First-principles data

Within PBEsol ΔSCF on r2SCAN+rVV10 geometries, a surface Ga atom (bonded to 5 O; 1.7 Å below the adsorbate-free surface's top heavy atom) beside reacted AlEt3 (split into C4H10Al (on Ga and O) and C2H5 (on Ga)) on bare β-Ga2O3(010) (coverage 0.73 per nm²) (remark: its lab check passed, but had no case like this; the surface is metastable, as it has a lower form; its calibration, in a metal, may not carry over; other products may be lower) is found to have a BE(Ga 2p3/2) relative to E_vac of the surface prior to adsorption (single-line experimental calibration) of 1123.29 eV.